compound  space group  system  theory  remark  result
Ti2TaCo8Al  Pmm2  Zr substituting for Ti (next to 2 Al, 12 Co and 2 Ti), 1 in 4  r²SCAN  doubtful  density of states within about 0.4 eV of the Fermi level 0.932 states/eV per atom; largest spin moment on one atom 1.473 μB
Ta3W3Mo2  Immm, No. 71  -  HSE  -  calculated band gap 0.00 eV
ordered CaZn0.5Cd0.5As0.5P0.5  Pm, No. 6  -  HSE  -  formation energy -0.79 eV per atom
TiSi2C3 (010)  Imm2, No. 44  9.6 Å thick  r²SCAN  -  surface energy 2.45 J/m²
ZrNbMn2 (110)  Fm-3m, No. 225  8.7 Å thick  MS-PBEl  -  density of states within about 0.2 eV of the Fermi level 0.960 states/eV per atom; spin polarisation near the Fermi level -19.27 %; largest spin moment on one atom 3.246 μB
ordered Mg0.5Cd1.5SnO4  Imm2, No. 44  In at the Sn position (In_Sn), on 1 of 4 sublattice sites  r²SCAN  -  lattice constant a 6.332 Å; lattice constant b 6.422 Å; lattice constant c 9.284 Å; mean distance from the doped site to its 6 nearest neighbours 2.193 Å; change in volume per atom 0.130 %
Zr6CuAs2  P-62m, No. 189  -  PET-OMAD-S (machine-learned potential)  without LO-TO splitting  highest zone-center phonon frequency 237 cm⁻¹
ordered In0.4Al0.6P0.4As0.6  Cm, No. 8  S at the P position (S_P) (next to 4 Al), on 1 of 6 sublattice sites  GGA-PBEsol  -  substitution energy 0.23 eV